| Compound | Case | Method | Remark | Result |
|---|---|---|---|---|
| OH-terminated α-cristobalite SiO2(101) with 4.9 single Si-OH groups per nm² | band of the rock of CH3 bonded to In (the higher in wavenumber of 2 such; 2 modes per cell) at the reacting site after the step Hf-O-H* + InMe3 → Hf-O-InMe2* + CH4 (earlier: HfCl4 binds at O-H and loses Cl as HCl, then H2O replaces the grafted group's Cl with OH, releasing HCl (three times)), 1.6 nm² supercell | r²SCAN+rVV10 | such values missed their lab check in r2SCAN+rVV10; the product may have lower forms | intensity-weighted mean harmonic frequency 736 cm⁻¹; ω_harm (D in place of H) 568 cm⁻¹ |
| bare m-HfO2(-111) | band of the skeletal bend at Si bonded to two C, N and O (mixed with the antisymmetric Hf-O stretch of O bonded to two Hf and Si; the higher in wavenumber of 2 such; one mode per cell) at the reacting site after the step SiMe2(NMe2)2 → SiMe2(NMe2)* + NMe2*, 1.3 nm² supercell | rev-vdW-DF2 | such values missed their lab check in r2SCAN+rVV10; the product may have lower forms; less sure, as it couples to atoms that were held | band position (harmonic approximation) 473 cm⁻¹ |
| bare Ru(0001) surface | band of the bend of CH bonded to two C and Ru (mixed with the C-C stretch of CH bonded to two C and Ru; the highest in wavenumber of 7 such; one mode per cell) at the reacting site after the step C5H5* → C5H4* + H* (earlier: Cp is adsorbed alone), 1.0 nm² supercell | PBEsol | such values missed their lab check in r2SCAN+rVV10; the product may have lower forms | band position (harmonic approximation) 1275 cm⁻¹ |
| β-Si3N4(0001) with NH2 and NH coverages of 6.0 and 6.0 nm⁻² | band of the antisymmetric N-H stretch of hydrogen-bonded NH2 bonded to Si (one mode per cell) at the reacting site after the step N-H* + N-Hf(NH2)3* → (N)2Hf(NH2)2* + NH3 (earlier: HfCl4 binds at N-H and loses Cl as HCl, then NH3 replaces the grafted group's Cl with NH2, releasing HCl (three times)), 1.5 nm² supercell | rev-vdW-DF2 | such values missed their lab check in r2SCAN+rVV10; the product may have lower forms | band position (harmonic approximation) 3397 cm⁻¹ |
| p(2×2) asymmetric-dimer phase of bare Si(100) | band of the symmetric N-C stretch of CH3 bonded to N (the lower in wavenumber of 2 such; one mode per cell) at the reacting site after the step HfCp(NMe2)3 → Hf(C5H5)(NMe2)2* + NMe2*, 1.2 nm² supercell | r²SCAN+rVV10 | the product may have lower forms | band position (harmonic approximation) 914 cm⁻¹; ω_harm (D in place of H) 809 cm⁻¹ |